Calculated properties

We ran optB88-vdW//rev-vdW-DF2 on Al(C2H5)(acac) adsorbed on Al/Ir-terminated IrAl(110) (acac: acetylacetonate) (remark: the same calculation in rev-vdW-DF2 missed its lab check) and found that its formation energy (against Al(s), CH4(g), H2O(g) and H2(g)) is 2.14 eV.

When the reaction aniline → NHPh* + H* (by N-H scission) on clean copper (110) surface (supercell area of 1.08 nm²) is calculated with r2SCAN+rVV10 (remark: not checked against measurements), the reaction energy (from the separated reactants to the adsorbed products, with the surface annealed) is -1.65 eV.

When gaseous InCl2(OH) (name: dichloro(hydroxo)indium) is calculated with ωB97M-V//ωB97X-D3(BJ) (remark: not checked against measurements), the vertical ionization energy is 11.69 eV, the adiabatic ionization energy is 10.62 eV, the vertical electron affinity is 0.81 eV, the adiabatic electron affinity is 2.09 eV and the anion vertical detachment energy is 3.21 eV.

We ran HSE06 on r2SCAN geometries on an In atom (bonded to 6 O at 2.06 to 2.41 Å) in amorphous In-Ga-Zn-O (In:Ga:Zn = 3:1:2) (quenched, defect-free, sample ID 1) (remark: such values missed their lab check, which had only other elements; a learned potential made the glass) and found that its quadrupole coupling C_Q of ¹¹⁵In is 273 MHz.

We ran ωB97X-D3(BJ) on gaseous CoCp(C2H4)2 (name: (cyclopentadienyl)bis(ethylene)cobalt) and found that its Hirshfeld charge on the Co atom is 0.09 e, its Hirshfeld charge on the cyclopentadienyl ligand is 0.02 e and its Hirshfeld charge on each ethylene ligand is -0.05 e.

When a Zn atom (bonded to 4 O; 3.97 Å from the defect) at an O vacancy (charge 0; the missing O was bonded to 2 Ga and 1 Zn; nearest metals Ga at 1.5 Å, Ga at 1.6 Å, Zn at 1.9 Å, Zn at 3.1 Å and Ga at 3.7 Å) in amorphous InGaZnO4 with a low mass density of 5.24 g cm⁻³ is calculated with HSE06 on r2SCAN geometries (remark: such values missed their lab check; a learned potential made the glass), the quadrupole coupling C_Q of ⁶⁷Zn is 15.9 MHz.

We ran optB88-vdW//r2SCAN+rVV10 on an inhibitor layer of butyl(dimethylamino)dimethylsilane (bound by SiMe2(nBu)(NMe2) → SiC8H20N* + ½ H2) on pristine (100) surface of TiN (supercell area of 1.78 nm²) (remark: r2SCAN+rVV10 missed its lab check on layers' densities and losses; this layer may not form) and found that its saturation coverage (until sites run out or further molecules gain over 0.5 eV less than the first) is 2.2 molecules per nm².

When the reaction O-H* + RuCp2 → O-Ru(C5H5)* + CpH (RuCp2 = bis(cyclopentadienyl)ruthenium) on wurtzite-type CoO(0001) surface with a bridging OH coverage of 5.7 nm⁻² (model of the native oxide of Co) (supercell area of 1.40 nm²) is calculated with rev-vdW-DF2//r2SCAN+rVV10 (remark: r2SCAN+rVV10 missed its lab check on barriers; this method nearly closes the oxide's gap), the activation barrier (from the adsorbed state) is 1.65 eV and the transition-state energy (relative to the separated reactants) is 1.09 eV.

When the reaction O-H* + Hf(NEtMe)4 → O-Hf(NEtMe)3* + HNEtMe (Hf(NEtMe)4 = tetrakis(ethylmethylamido)hafnium) on hydroxylated monoclinic ZrO2 (-111) surface with a bridging OH density of 4.5 nm⁻² (supercell area of 1.33 nm²) is calculated with ωB97M-V//r2SCAN+rVV10 (remark: r2SCAN+rVV10 missed its lab check on barriers), the transition-state energy (relative to the separated reactants) is -2.29 eV.

We ran transition-state theory on HSE06-D3(BJ)//r2SCAN+rVV10 on tetrakis(dimethylamido)hafnium adsorbed on a full inhibitor layer of pyridine (bound by pyridine + H* → C5H6N*; 1.4 per nm²) on OH-terminated amorphous TiO2 (4.1 OH nm⁻²) (A = 1.46 nm², P = 10 Pa) (remark: not checked against measurements; one patch of a glass that a learned potential made; the reference layer relaxed to a lower form; with estimated vibrations) and found that its log10 of the equilibrium fractional coverage by the intact molecule, ignoring reactions (250 °C) is -1.9.

When a free-standing 0.64 nm thick (0001) film of Ru (P63/mmc) (3 atomic layers, with 7.9 N atoms/nm² adsorbed in an ordered layer on the top face, 300 K, current along [1-100]) is calculated with DFT-r2SCAN (remark: not checked against measurements), the ballistic conductance per width is 12.2 G₀/nm, the ballistic conductance per cross-sectional area is 1.48 ×10¹⁵ S/m², the ratio to the bulk's ballistic conductance per area is 1.05, the ratio to the bulk's conductivity (at the same constant relaxation time) is 0.608 and the ratio to the clean film's ballistic conductance (along the same crystal direction) is 0.929.

When the reaction N-H* + Hf(NMe2)4 → N-Hf(NMe2)3* + HNMe2 (Hf(NMe2)4 = tetrakis(dimethylamido)hafnium) on amorphous Si2N2O with 1.7 NH2, 3.4 OH and 3.4 NH per nm² (1.18 nm² cell) is calculated with HSE06-D3(BJ)//r2SCAN+rVV10 (remark: not checked against measurements; its edge-sharing tetrahedra may be unusually reactive; one patch of a glass that a learned potential made; the slab has a lower form), the reaction energy (from the separated reactants to the adsorbed products) is -1.78 eV, the reaction energy (from the separated reactants to the separated products) is -1.44 eV and the desorption energy of the gaseous product is 0.34 eV.

We ran DD-r2SCAN on a Cd-for-Si substitution in low quartz (silica) (M_tot = 4 μ_B at q = +2, M_tot = 3 μ_B at q = +1, metastable state at q = +1) (remark: the same atoms are lower as another defect; the spin is unsure) and found that its transition level above valence band (+2/+1) is 1.89 eV and its transition level below conduction band (+2/+1) is 8.69 eV.

We ran HSE06 on r2SCAN geometries on an In atom (bonded to 6 O at 2.09 to 2.34 Å) in amorphous In-Ga-Zn-O (In:Ga:Zn = 2:1:1) (quenched, defect-free, sample ID 3) (remark: such values missed their lab check, which had only other elements; a learned potential made the glass) and found that its quadrupole coupling C_Q of ¹¹⁵In is -268 MHz.

We ran transition-state theory on rev-vdW-DF2//r2SCAN+rVV10 on MoO2Cl2 adsorbed on a full inhibitor layer of ethanol (bound by EtOH + OH* → C2H5O* + H2O; 3.4 per nm²), less one molecule per cell, on amorphous WO3 with 4.1 OH per nm² (a model of tungsten's native oxide) (1.46 nm² cell) (remark: not checked against measurements; one patch of a glass that a learned potential made; with estimated vibrations) and found that its log10 of the rate constant of molecular desorption in s⁻¹ (250 °C) is 12.8.

When WCl5 adsorbed on fluorinated α-Al2O3(0001), with 15.3 bridging F per nm² (coverage 0.73 per nm², intact) is calculated with r2SCAN+rVV10 (remark: not checked against measurements), the adsorption energy (negative if bound) is -0.39 eV.